Calculated properties

When the reaction (CH3)3CNH2* → CH3C(CH2)(CH3)NH2* + H* on Ru(0001) precovered with 1.9 chd per nm² (1.59 nm² cell, chd: 1,3-cyclohexadiene) is calculated with rev-vdW-DF2, the d(C–H) at the transition state for the bond being cleaved is 1.55 Å, the transition-state imaginary-mode wavenumber with immobile slab atoms, sign dropped is 980 cm-1, the q_ads(TS), net Bader charge is -0.12 e and the ΔZPE‡ (forward) is -0.16 eV.
When conversion of the ring species cyclo[CH₂CH₂CH₂CH₂CHCH]* to cyclo[CH₂CH₂CH₂CHCHCH]* with release of H* onto Ir(100) is calculated with rev-vdW-DF2, the d(C–H) at the transition state for the bond being cleaved is 1.51 Å, the transition-state imaginary-mode wavenumber with immobile slab atoms, sign dropped is 733 cm-1, the q_ads(TS), net Bader charge is -0.04 e and the ΔZPE‡ (forward) is -0.11 eV.
We ran rev-vdW-DF2 on conversion of the ring species cyclo[CH₂CH₂CH₂CH₂CH₂]* to cyclo[CH₂CH₂CH₂CH₂CH]* with release of H* onto Rh(100) and found that its d(C–H) at the transition state for the bond being cleaved is 1.56 Å, its transition-state imaginary-mode wavenumber with immobile slab atoms, sign dropped is 680 cm-1, its q_ads(TS), net Bader charge is 0.00 e and its ΔZPE‡ (forward) is -0.13 eV.
We ran rev-vdW-DF2 on the reaction Ni(tmeda)Cl2* → Ni(CH3N(CH2)CH2CH2N(CH3)CH3)Cl2* + H* on Al/Ni-terminated NiAl(110) precovered with 11.0 H per nm² (1.64 nm² cell, tmeda: tetramethylethylenediamine) and found that its d(C–H) at the transition state for the bond being cleaved is 1.66 Å, its transition-state imaginary-mode wavenumber with immobile slab atoms, sign dropped is 1065 cm-1, its q_ads(TS), net Bader charge is -1.19 e and its ΔZPE‡ (forward) is -0.18 eV.
We ran rev-vdW-DF2 on HCN* dissociation to CN* + H* on the (110) face of Al-terminated D0₂₃ (ZrAl3-type) ZrAl₃ and found that its d(C–H) at the transition state for the bond being cleaved is 1.97 Å, its transition-state imaginary-mode wavenumber with immobile slab atoms, sign dropped is 671 cm-1, its q_ads(TS), net Bader charge is -2.70 e and its ΔZPE‡ (forward) is -0.15 eV.
When the loss of one H atom from adsorbed Pt(CH₂CHCH₂)₂ to the Pt(111) surface, leaving Pt(CH₂CHCH₂)(CH₂CCH₂)* and H* is calculated with rev-vdW-DF2, the d(C–H) at the transition state for the bond being cleaved is 1.62 Å, the transition-state imaginary-mode wavenumber with immobile slab atoms, sign dropped is 790 cm-1, the q_ads(TS), net Bader charge is 0.20 e and the ΔZPE‡ (forward) is -0.17 eV.
We ran rev-vdW-DF2 on the surface dissociation step CH₃CNCH* + * → CH₂CNCH* + H* on Co/Si-terminated CoSi₂(110) and found that its d(C–H) at the transition state for the bond being cleaved is 1.58 Å, its transition-state imaginary-mode wavenumber with immobile slab atoms, sign dropped is 819 cm-1, its q_ads(TS), net Bader charge is -2.13 e and its ΔZPE‡ (forward) is -0.16 eV.